Simulation summary

crystal  theory  result
Si migration along the Si²⁺–O–Si⁴⁺ path at the Si(110)/SiO<sub>2</sub> interface (model A, across-type path 27, Si–O–Si angle 149°)  HSE06 hybrid DFT  migration barrier 2.17 eV
Ru grain boundary on (10-12) with interstitial hole 1 occupied by O  r²SCAN (our DFT code, on a learned potential's structure, mesh ang: 32)  segregation energy per defect -1.93 eV
O2 on Rh(111), bare  the mean of r²SCAN and BEEF-vdW  O2 dissociation barrier 0.00 eV; O2 dissociative adsorption energy -3.86 eV; work function before O2 arrives 5.24 eV
Sn substituting for Si in plane 4 (site 1, 4 Si neighbors) at the a-Zr<sub>0.50</sub>Si<sub>0.50</sub>/Si interface, sample 2  r²SCAN (our DFT code, on VASP's structure, cells: 4, spin orbit: False)  segregation energy from the bulk -2.56 eV; shift of the electron barrier 0.387 eV